Calculated properties

Fe6ZnHgC2 [Fm-3m] by PBEsol (remark: doubtful: it includes the strain energy of another functional's geometry) => enthalpy of mixing ΔH_mix from the Pm-3m end members Fe3ZnC and Fe3HgC 7.459 meV per atom